bare monoclinic-phase ZrO2 (-111) substrate, S atom (bonded to 6 F) of intact adsorbed SF6, coverage 0.75 × 10¹⁴ cm⁻² | PBEsol ΔSCF on r2SCAN+rVV10 geometries (remark: not checked against measurements; less sure, as electrons probably drifted into a level that the hole pulls down; functionals disagree widely) | core-level S 2p3/2 binding-energy shift (relative to S bonded to 6 F in gaseous SF6): -1.63 eV
pristine cobalt (0001) substrate, S atom (bonded to H and C, and to 2 Co of the surface) of intact adsorbed PhSH, coverage 1.19 × 10¹⁴ cm⁻² | PBEsol ΔSCF on r2SCAN+rVV10 geometries (remark: not checked against measurements; at best metastable, as a reacted form is lower) | core-level S 2p3/2 binding-energy shift (relative to S bonded to H and C in gaseous PhSH, after adding the adsorbate-free surface's work function): -0.39 eV
α-cristobalite SiO2(101) surface with 4.9 single silanol groups per nm², S atom (in C6H17HfN2S; bonded to H and Hf; accepting an H bond from O) of the adsorbed product of the step O-Hf(NEtMe)3* + H2S → O-Hf(NEtMe)2(SH)* + HNEtMe (earlier: Hf(NEtMe)4 binds at O-H and loses NEtMe as HNEtMe), coverage 0.61 × 10¹⁴ cm⁻² | r2SCAN ΔSCF on r2SCAN+rVV10 geometries (remark: not checked against measurements; the product may have lower forms) | core-level S 2p3/2 binding-energy shift (relative to S bonded to 2 H in gaseous H2S): -2.70 eV | initial-state part of the S 2p3/2 shift (relative to S bonded to 2 H in gaseous H2S): -0.76 eV | final-state (screening) part of the S 2p3/2 shift (relative to S bonded to 2 H in gaseous H2S): -1.94 eV
bare GaAs(110) surface, S atom (bonded to 2 H, and to Ga of the surface) of intact adsorbed H2S, coverage 0.74 × 10¹⁴ cm⁻² | r2SCAN ΔSCF on r2SCAN+rVV10 geometries (remark: not checked against measurements) | core-level S 2p3/2 binding-energy shift (relative to S bonded to 2 H in gaseous H2S): -1.68 eV | initial-state part of the S 2p3/2 shift (relative to S bonded to 2 H in gaseous H2S): 1.48 eV | final-state (screening) part of the S 2p3/2 shift (relative to S bonded to 2 H in gaseous H2S): -3.16 eV
bare amorphous Al2O3 substrate, S atom (bonded to H and C, and to Al of the surface) of intact adsorbed EtSH, coverage 0.90 × 10¹⁴ cm⁻² | PBEsol ΔSCF on r2SCAN+rVV10 geometries (remark: not checked against measurements; one small patch, and a learned potential made the glass; at best metastable, as a reacted form is lower) | core-level S 2p3/2 binding-energy shift (relative to S bonded to H and C in gaseous EtSH): 1.08 eV